Calculated properties

Calculations on ZrTiO4 in P-4m2 (at 10 GPa) with PBEsol (remark: doubtful) yield a direction-averaged hole mass mh (harmonic mean) of 1.367 m_e.
With r2SCAN, we obtain for monoclinic In2GaAlP4 in #8 (lattice fixed to that of In2GaAlAs4) a direction-averaged hole mass mh (harmonic mean) of 0.183 m_e.